At the r2SCAN+rVV10 shifted to the HSE06 gap level, AuCN (gold(I) cyanide) [P6mm] shows a refractive index at long wavelengths of 2.49, an electronic permittivity of 6.19, a refractive index at 589 nm of 3.09, a birefringence at long wavelengths of 0.088, a birefringence at 589 nm of 0.602 and an onset of direct absorption at 1 per μm of 2.02 eV.
According to r²SCAN, Ni7SnP2 (nickel tin phosphide) [I4/mmm] has a unscreened plasma energy of free electrons of 4.23 eV, a least unscreened plasma energy over polarisations of 3.30 eV, a lowest plasmon of 19.94 eV, a plasmonic quality −ε1/ε2 at 633 nm of 0.27, a sunlight absorbed by an opaque piece of 39 % and a daylight through a 10 nm film of 28 %.
At the r²SCAN level, beta-Y2Si2O7 [C2/m] shows a mean Bader charge (Y) of 2.31 e, a mean Bader charge (Si) of 3.33 e and a mean Bader charge (O) of -1.61 e.
At the r2SCAN+rVV10 level, CuSnOS [P4/nmm] shows a volume of 19.7 Å³ per atom.